Calculated properties

At the binary-encounter-Bethe (BEB) theory on Hartree-Fock orbitals with an ωB97M-V threshold level, gaseous Nb(NMe2) (name: (dimethylamido)niobium) (remark: not checked against measurements; Hartree-Fock's electronic state may differ from DFT's) shows an electron-impact total ionization cross section (TICS) at 50 eV of 13.9 Å², an electron-impact total ionization cross section (TICS) at 70 eV of 14.2 Å², an electron-impact total ionization cross section (TICS) at 100 eV of 13.6 Å², an electron-impact total ionization cross section (TICS) at 200 eV of 10.5 Å², an electron-impact total ionization cross section (TICS) at 500 eV of 6.12 Å² and an electron-impact total ionization cross section (TICS) at 1000 eV of 3.69 Å².
According to binary-encounter-Bethe (BEB) theory on Hartree-Fock orbitals with an ωB97M-V threshold, gaseous Hf(NH2)2(NMe2)2 (name: diamidobis(dimethylamido)hafnium) (remark: not checked against measurements; Hartree-Fock's electronic state may differ from DFT's) has an electron-impact total ionization cross section (TICS) at 50 eV of 23.4 Å², an electron-impact total ionization cross section (TICS) at 70 eV of 25.0 Å², an electron-impact total ionization cross section (TICS) at 100 eV of 24.5 Å², an electron-impact total ionization cross section (TICS) at 200 eV of 19.6 Å², an electron-impact total ionization cross section (TICS) at 500 eV of 11.6 Å² and an electron-impact total ionization cross section (TICS) at 1000 eV of 7.03 Å².